Crystal  Case  Method  Remark  Result
(101) surface of α-cristobalite SiO₂ with a single-silanol density of 4.9 nm⁻²  O atom (in C8H21HfO4; bonded to C and Hf; one of 3 alike) of reacted Hf(OEt)4 (turned into C8H21HfO4 (with H from the slab, on O)), θ = 0.61 nm⁻²  PBEsol ΔSCF on r2SCAN+rVV10 geometries  its lab check passed, but had no case like this; other products may be lower  O 1s binding energy (referenced to the vacuum level of the adsorbate-free surface, calibrated to one measured line) 536.28 eV; O 1s binding energy shift relative to the substrate peak -1.67 eV
hydroxylated monoclinic HfO2(-111), with 2.3 terminal OH and 2.3 bridging OH per nm²  surface O atom (bonded to Hf, and to Hf of the adsorbate; accepting an H bond from O; level with the adsorbate-free surface's top heavy atom) beside the adsorbed product of the step O-H* + HfCp(NMe2)3 → O-Hf(C5H5)(NMe2)2* + HNMe2, coverage 0.76 per nm²  r2SCAN ΔSCF on r2SCAN+rVV10 geometries  its lab check passed, but had no case like this; the product may have lower forms  O 1s binding energy (referenced to the vacuum level of the adsorbate-free surface, calibrated to one measured line) 534.75 eV; O 1s binding energy shift relative to the substrate peak -0.46 eV; O 1s BE shift from the substrate line (initial-state part only) -0.45 eV; relaxation contribution to the O 1s chemical shift with respect to the substrate peak -0.01 eV
hydroxylated α-Al₂O₃(0001) (15.3 bridging OH/nm²)  surface O atom (bonded to H and 2 Al, and to Ru of the adsorbate; donating 2 H bonds to O; level with the adsorbate-free surface's top heavy atom; one of 2 alike) beside the adsorbed product of the step O-H* + RuCp2 → O-Ru(C5H5)* + CpH, θ = 0.73 nm⁻²  PBEsol ΔSCF on r2SCAN+rVV10 geometries  its lab check passed, but had no case like this; the product may have lower forms  O 1s binding energy (referenced to the vacuum level of the adsorbate-free surface, calibrated to one measured line) 535.66 eV; O 1s binding energy shift relative to the substrate peak 1.32 eV
non-crystalline InGaZnO₄ carrying 6.9 OH per nm² of surface  surface O atom (bonded to H and 2 Zn, and to Ga of the adsorbate; donating an H bond to Cl; 0.8 Å below the adsorbate-free surface's top heavy atom) beside reacted GaCl3 (split into Cl2Ga (on O) and Cl (on Zn)), θ = 0.86 nm⁻²  PBEsol ΔSCF on r2SCAN+rVV10 geometries  its lab check passed, but had no case like this; one small patch, and a learned potential made the glass; the surface is metastable, as it has a lower form; other products may be lower  O 1s binding energy (referenced to the vacuum level of the adsorbate-free surface, calibrated to one measured line) 537.12 eV; O 1s binding energy shift relative to the substrate peak 2.48 eV
Ir(111) with a quarter monolayer of O adsorbed at fcc hollows in a (2×2) pattern  O atom (bonded to C and Al, and to Ir of the surface) of intact adsorbed AlMe2(OiPr), θ = 0.98 nm⁻²  PBEsol ΔSCF on r2SCAN+rVV10 geometries  its lab check passed, but had no case like this; at best metastable, as a reacted form is lower  binding energy of the O 1s photoemission line (zero at the Fermi level, calibrated using one measured line) 530.76 eV
uncovered (111) face of copper  O atom (bonded to 3 Cu of the surface) of adsorbed atomic O, θ = 1.14 nm⁻²  r2SCAN ΔSCF on r2SCAN+rVV10 geometries  -  binding energy of the O 1s photoemission line (zero at the Fermi level, calibrated using one measured line) 528.68 eV
Mo(110)-(2×1) with 0.5 ML of O in threefold hollow sites  surface O atom (bonded to 3 Mo, and to Mo of the adsorbate; level with the adsorbate-free surface's top heavy atom; one of 2 alike) beside reacted MoOCl4 (split into Cl3MoO (on Mo and O) and Cl (on Mo)), θ = 0.89 nm⁻²  r2SCAN ΔSCF on r2SCAN+rVV10 geometries  its lab check passed, but had no case like this; other products may be lower  binding energy of the O 1s photoemission line (zero at the Fermi level, calibrated using one measured line) 530.35 eV
monoclinic HfO2(010) between TiN(001) electrodes with 3.7 more O per nm²  added O atom (bonded to 2 Ti at 1.94 to 2.03 Å and 1 Hf at 1.99 Å; 1.7 Å into the monoclinic HfO2(010) from the electrode's outer plane) at interstitial O (1.7 Å into the monoclinic HfO2(010) from the electrode's outer plane) in a stack  r2SCAN ΔSCF  atoms' shifts narrowly missed their lab check; one small model of the interface; includes a wider rearrangement of the stack; the oxide's binding energies are probably too high  oxygen 1s photoelectron binding energy E_b below the Fermi level, calibrated to one experimental reference line 530.01 eV
bare MgO(100)  O atom (bonded to C, and to Mg of the surface) of intact adsorbed HCOOH, coverage 0.71 per nm²  HSE06 ΔSCF on r2SCAN+rVV10 geometries  at best metastable, as a reacted form is lower  O 1s binding energy (referenced to the vacuum level of the adsorbate-free surface, calibrated to one measured line) 534.95 eV; O 1s binding energy shift relative to the substrate peak 1.26 eV
H–Si(110) (one Si–H bond per top-layer atom)  O atom (in C5H9O2; bonded to H and C; donating an H bond to O) of reacted acetylacetone (enol) (turned into C5H9O2 (with H from the slab, on Si)), θ = 0.80 nm⁻²  HSE06 ΔSCF on r2SCAN+rVV10 geometries  other products may be lower  O 1s binding energy (referenced to the vacuum level of the adsorbate-free surface, calibrated to one measured line) 537.73 eV